Simulation summary

| crystal | space group | system | method | ΔHf [eV per atom] | experiment |
|---|---|---|---|---|---|
| LiCoV2O7 | No. 5 | - | r2SCAN+U | -2.08 | - |
| vanadous chloride (VCl2) | No. 59 | - | r2SCAN+U | -1.54 | VCl2 (CdI2 type, P-3m1): formation enthalpy = -110 kcal/mol (298 K) |
| MnVO4 | No. 109 | - | hybrid DFT (HSE06) | -2.12 | - |
| gold(III) phosphate (AuPO4) | No. 15 | - | hybrid DFT (HSE06) | -1.35 | - |
| La9Ni2Te8 | No. 164 | spin-restricted | DFT (r2SCAN) | -1.56 | - |
| LiV2O5 | No. 8 | - | r2SCAN+U | -2.43 | - |
| AcNiSn2 | No. 63 | - | DFT (r2SCAN) | -0.66 | - |
| PtSeS | No. 62 | - | r2SCAN+rVV10 | -0.43 | - |
| TlHfF5 | No. 38 | - | DFT (r2SCAN) | -3.33 | - |
| magnesium titanium trioxide (MgTiO3) | No. 146 | spin-restricted | r2SCAN+U | -3.18 | MgTiO3 (geikielite, R-3): formation enthalpy = -1572.6 kJ/mol (298.15 K) |
| ScZnGa | No. 187 | - | DFT (r2SCAN) | -0.61 | - |
| PdPtTeO6 | No. 149 | - | DFT (r2SCAN) | -0.74 | - |
| Mg(BF4)I | No. 135 | - | DFT (r2SCAN) | -2.81 | - |
| C4N6 | No. 64 | - | r2SCAN+rVV10 | 0.68 | - |
| Ta4Co5Si3 | No. 38 | - | DFT (r2SCAN) | -0.50 | - |
| ZrFe5P2 | No. 166 | - | DFT (r2SCAN) | -0.52 | - |
| y-YPS | - | - | DFT (r2SCAN) | -3.50 | - |
| NaGe2MoO6 | No. 15 | - | r2SCAN+rVV10 | -1.89 | - |
| ordered BiTe0.5S0.5 | No. 156 | - | DFT (r2SCAN) | -0.28 | - |
| Mg3Ni4O8 | No. 166 | - | r2SCAN+U | -1.90 | - |
| CsGeIO6 | P312 | - | r2SCAN+rVV10 | -1.21 | - |
| NaCuNb2S4 | No. 160 | - | DFT (r2SCAN) | -1.15 | - |
| TlAuCl2 | No. 140 | - | r2SCAN+rVV10 | -0.76 | - |
| ordered Ti2Ta0.5Nb2.5 | No. 123 | - | DFT-PBE | 0.05 | - |